{"formula": "intermetallic MoPd9Ag2", "sg": "P4/mmm", "xc": "r2SCAN", "electronic density of states at the Fermi level N(E_F) [per eV per atom]": 0.87}
{"formula": "Sr2CaGeO", "sg": "P4/mmm", "xc": "r2SCAN", "electronic density of states at the Fermi level N(E_F) [per eV per atom]": 0.009}
{"formula": "zirconium titanium nickel arsenide ZrTi2Ni4As4", "sg": "Pm", "xc": "r2SCAN", "shear modulus G [GPa]": 73.2, "Young's modulus (Y) [GPa]": 189, "Poisson's ratio ν": 0.29, "density [g/cc]": 7.25, "K [GPa]": 147, "A^U": 0.08}
{"formula": "NaCmNb4O12", "sg": "I4/mmm", "xc": "r2SCAN", "electron effective mass m_n* (density of states) [mₑ]": 1.2, "effective DOS N_c (T = 300 K) [cm^-3]": 3.2e+19, "energy separation to the next conduction band of the same spin [eV]": 0.05, "effective mass of a hole (m*_h) [mₑ]": 2.6, "density-of-states mass m_d* for holes [mₑ]": 4.8, "VB effective density of states at 300 K [cm^-3]": 2.6e+20}